{"formula": "AgCu3Au3In", "sg": "P-6m2", "case": "superlattice with 1/1 periodicity", "xc": "TM", "remark": "doubtful: the k-mesh, or the interpolation on it, may be too coarse", "N(E) within ~0.4 eV of EF [states/eV per atom]": 0.267}
{"formula": "Sr2Ag2Bi2Se3S3", "sg": "P-1", "case": "2 + 2 superlattice", "xc": "SevenNet-0+D3(BJ) (machine-learned potential)", "G_VRH [GPa]": 17.88, "aggregate Young's modulus Y (VRH) [GPa]": 47.40, "polycrystalline Poisson's ratio ν (Hill average)": 0.326, "longitudinal sound speed in the polycrystalline material [km s⁻¹]": 3.313, "aggregate shear-wave velocity VS [km s⁻¹]": 1.684, "θD from the mean sound velocity [K]": 192.0}
{"formula": "Li4CaPbP2H2", "sg": "Amm2", "case": "1 + 1 superlattice", "xc": "SevenNet-0 (machine-learned potential)", "Γ-point frequency of the computational cell's topmost phonon branch [1/cm]": 953.5}
{"formula": "BaSrCu2Ge4", "sg": "C2/m", "case": "superlattice with 2/2 periodicity", "xc": "PET-MAD-S 1.6 (machine-learned potential)", "formation energy per atom [eV atom⁻¹]": -0.46}